Simulation summary

We ran r2SCAN on Cs3Na2Ti8O18 in Cm and found that its shear modulus G is 26 GPa and its Young's modulus of elasticity is 67 GPa.

When AcZr35 in P-6m2 is calculated with r2SCAN, the mean atomic volume is 23.9 Å3/atom.

We ran r2SCAN on W3Co3C in Fd-3m and found that its ΔE_f is 0.05 eV per atom.

When cesium orthotitanate in P4_2/nmc is calculated with r2SCAN, the theoretical density is 4.91 g/cm³, the decomposition energy (negative if stable) is 47 meV/atom and the cohesive energy per atom is 4.25 eV per atom.